Calculated properties

With r²SCAN-D4//ωB97X-D3(BJ), we obtain for gaseous MoOClBr⁻ (doublet, anion of: bromochlorooxomolybdenum) a ΔE$_{elec}$ (quartet − doublet) of 0.09 eV.
Calculations on yttrium replacing zirconium paired with a vacancy of oxygen at the 180-degree domain wall on (010) in polar orthorhombic (Pca21) ZrO$_{2}$ (with the tetragonal pattern reversed and the polar layers in register, which is locally Pbca, charge +1, defect at (0, 0, 0) and (-0.25, -0.25, -0.25) of the non-polar parent's cell, 3-fold O site, one defect per 54 Å² of wall, wall moving with oxygen crossing the cation plane) with r²SCAN on r²SCAN+rVV10 geometries (remark: not checked against measurements; a lower path may be missing; a well on the path isn't counted; uncorrected for its images' field, which can attract the wall) yield an overall barrier to wall passage through the defect, lower-barrier direction of 0.808 eV and a ΔE$_{barrier}$ for the DW to pass the defect, overall, harder direction of 1.465 eV.
With PBEsol on HSE06 geometries, we obtain for C in an interstitial position (C$_{\mathrm{i}}$) in beta-Ga$_{2}$O$_{3}$ (C2/m, No. 12) (charge +3, spin 1/2, about Cs symmetry, nucleus: O with 1 C at 1.35 Å and 1 Ga at 1.96 Å, 1.35 Å from the atom with the most spin) (remark: this charge is never the stable one) an isotropic ¹⁷O hyperfine constant A$_{iso}$ of -54.8 MHz, a uniaxial hyperfine constant b of the oxygen-17 nucleus (A∥ = a + 2b) of -9.97 MHz, a ¹⁷O quadrupolar coupling constant C$_{Q}$ of -6.78 MHz and an integrated spin magnetization in the atom's Voronoi volume of 0.063 electrons.
Calculations on diffusion of the interstitial H along the Σ19 (331)[1-10] symmetric tilt grain boundary in diamond-cubic Si (charge 0) with HSE06 (remark: not checked against measurements) yield a migration barrier along [1$\bar{1}$0] of 0.54 eV, a migration barrier along [11$\bar{6}$] of 0.64 eV, a migration barrier along the easiest direction, referenced to bulk of 0.14 eV and a migration barrier in the easiest direction minus the bulk's, plus the segregation energy of -0.32 eV.
Calculations on Y on Al's site next to a vacancy of Al in wurtzite AlN (P63mc) (net spin 2 μB at charge -1 and 1 μB at charge -2, in a metastable form at charge -2) with DD-r²SCAN yield a (-/2-) level relative to the valence band maximum of 2.98 eV and a (-/2-) level's depth below the conduction band minimum of 3.67 eV.
Calculations on a (103) twin boundary in C54-structured TiSi$_{2}$ (with a the shortest axis and c the longest) with RPBE (remark: not checked against measurements) yield a σ$_{GB}$ (grain boundary energy) of 0.697 J m⁻².
Calculations on an O vacancy near the interface of SiO2 on the polar faces of 4H-SiC (3.1 Å into the amorphous SiO2 from interface 1, the Si face, (0001), of 4H-SiC against SiO2, total charge 0, reaction: Si-Si + H2 → Si-H + H-Si) with RPBE + transition-state theory with a kT/h prefactor (remark: one path at one site in one model; not checked against measurements) yield a log10 of the zero-point-energy-corrected forward reaction frequency in Hz (s⁻¹) at 125 °C of -5.7, a log10 of the zero-point-energy-corrected forward reaction frequency in Hz (s⁻¹) at 400 °C of 2.1, a decadic logarithm of the ZPVE-corrected rate constant of the reverse reaction in s⁻¹ at 125 °C of -14.7 and a decadic logarithm of the ZPVE-corrected rate constant of the reverse reaction in s⁻¹ at 400 °C of -3.2.
Calculations on one H2O molecule in non-crystalline Ta$_{2}$O$_{5}$ (at one cell's lowest site, centred 2.08 Å from the nearest atom of the undisturbed glass, closest contact H to O 1.52 Å, at rest) with r²SCAN+rVV10 (remark: a learned potential made the glass; for the intact gas, which may also react with the glass) yield a harmonic wavenumber ν̃ of the 7th highest guest mode in a rigid glass matrix of 500 cm⁻¹, a harmonic wavenumber ν̃ of the 8th highest guest mode in a rigid glass matrix of 320 cm⁻¹ and a harmonic wavenumber ν̃ of the 9th highest guest mode in a rigid glass matrix of 200 cm⁻¹.
Calculations on O diffusion in fcc Al along the Σ3 (112) symmetric tilt grain boundary with tilt axis [1$\bar{1}$0] with RPBE (remark: the same calculation in r2SCAN missed its lab check) yield an activation energy Q for diffusion parallel to [1$\bar{1}$0], incl. any defect formation of 0.38 eV, an activation energy Q for diffusion parallel to [11$\bar{1}$], incl. any defect formation of 0.90 eV, an activation energy in the easiest direction minus the bulk value of -0.63 eV and an effective boundary activation energy with segregation, Q$_{gb}$ + E$_{seg}$, minus the bulk activation energy (lowest-Q direction) of -0.74 eV.
With rev-vdW-DF2, we obtain for one bromine atom substituting for silicon in the uppermost plane of the silicon-terminated (112) face of tetragonal WSi$_{2}$ (Br relaxes off the site) a Br height above the topmost atoms of the clean surface of 1.15 Å, a Δr(Br) relative to the lattice site of 1.61 Å, a nearest Br–W separation of 2.58 Å, a Bader effective charge of Br of -0.49 e and a maximum host-atom displacement Δr$_{max}$ of 0.32 Å.
Calculations on BCl$_{3}$ adsorbed on the clean, buckled-dimer Ge(100)-p(2×2) surface (coverage 0.78 per nm², intact) with r²SCAN+rVV10 (remark: this method missed its lab check; partly dissociated, with a bond stretched by over 18%; at best metastable, as a reacted form is lower in r2SCAN+rVV10) yield an adsorption energy E$_{ads}$ (negative = exothermic) of -0.99 eV.
With PBE0-D3(BJ)//ωB97X-D3(BJ), we obtain for the gas-phase reaction HfCp2Cl2 + SiF(OH)(OSiH3)2 → Hf(OSiF(OSiH3)2)CpCl2 + CpH (second reactant: a molecular model of a silanol beside a fluoride; surface modeled: silica) (remark: not checked against measurements) an enthalpy of activation at 298 K (singlet pathway, from separated reactants) of 32.8 kJ/mol.
With detailed balance with unit sticking on r²SCAN+rVV10//rev-vdW-DF2, we obtain for AlF/CoAl(110) with mixed Al/Co termination (remark: the same calculation in rev-vdW-DF2 missed its lab check on binding energies; the slab's lower magnetic state isn't used) a common logarithm of the desorption rate coefficient k$_{des}$ in s⁻¹ at 200 °C of -19.4, a common logarithm of the desorption rate coefficient k$_{des}$ in s⁻¹ at 300 °C of -13.3 and a common logarithm of the desorption rate coefficient k$_{des}$ in s⁻¹ at 400 °C of -9.1.
With r²SCAN+rVV10, we obtain for a coherent epitaxial Os film on Rh(111) (2 monolayers) (remark: the slab's magnetism may be an artefact) an electron work function of 5.41 eV, a minimum first-layer–substrate Rh distance of 2.66 Å, a Bader partial charge per atom in the first layer of 0.12 e, a magnitude of the Hirshfeld spin moment per top-layer atom of 0.01 μ_B and a d-band centre of the outermost atomic layer, referenced to the Fermi energy of -2.00 eV.
Calculations on pyrite-type PtP2 (Pa-3) with RPBE//rev-vdW-DF2 (remark: not checked against measurements) yield a heat of formation at 298 K from solid platinum and black phosphorus, with harmonic phonons of -0.691 eV per atom.
Calculations on the reaction cyclo[CH2CH2CH2CH2CH2CH2]* → cyclo[CH2CH2CH2CH2CH2CH]* + H* on Al-terminated γ-TiAl(110) with harmonic transition-state theory on rev-vdW-DF2 (remark: this method missed its lab check on barriers) yield a log10 of the forward rate constant in s⁻¹ at 200 °C of -1.8, a log10 of the forward rate constant in s⁻¹ at 300 °C of 0.6, a log10 of the forward rate constant in s⁻¹ at 400 °C of 2.3 and a log10 of the reaction probability per gas-surface collision at 300 °C of -11.3.